Simulation summary

Calculations on rhombohedral BiCdFeO6Sr (R3) with spin-polarised G0W0 from r2SCAN yield a G0W0 quasiparticle energy of the lowest unoccupied d level measured from E_C (r2SCAN start) of 0.63 eV.
Calculations on trigonal Ga2S5V2 (P-3m1) (start: r²SCAN) with spin-polarised G0W0 from r2SCAN yield a G0W0 quasiparticle energy of the lowest unoccupied d level measured from E_C (r2SCAN start) of 1.31 eV.